compound	space group	case	method	result	measured
tetragonal Sc3IrRhSn	I4/mmm, No. 139	-	DFT (r2SCAN)	a-axis lattice constant 4.473 Å; lattice parameter c 22.55 Å; theoretical density 8.080 g cm⁻³; mean nearest-neighbour distance 2.837 Å	-
rhombohedral NaNCO	R3m, No. 160	at 8 GPa	DFT (PBEsol)	a-axis lattice constant 3.265 Å; lattice parameter c 15.08 Å; theoretical density 2.326 g cm⁻³; mean nearest-neighbour distance 1.471 Å; shortest bond length from C to its first coordination sphere 1.183 Å; longest C–neighbour distance in the first coordination sphere 1.224 Å	NaNCO (F5_1 type, R3m) at ambient pressure: density 1.937 g/cm³; NaNCO (R3m) at ambient pressure: a = 3.576, c = 15.1 Å